rhombohedral LaKSSe(11$\bar{2}$0) [No. 160], 8.6 Å thick layer
functional: r2SCAN+SOC
theoretical E$_{gap}$: 2.75 eV

orthorhombic strontium hafnium sulfide (Sr$_{2}$HfS$_{4}$) [No. 55], (100) slab, 18.2 Å thick layer
functional: HSE06 hybrid DFT
theoretical E$_{gap}$: 2.45 eV

Hf2TaS3Te3 [Cm]
functional: DFT-LDA
theoretical E$_{gap}$: 0.00 eV

platinum gallium silicide (PtGaSi), thin (101)-oriented layer, around 10 Å in thickness, indices relative to the ordered structure's axes, outermost Ga exchanged for In
functional: HSE06 hybrid DFT
theoretical E$_{gap}$: 0.00 eV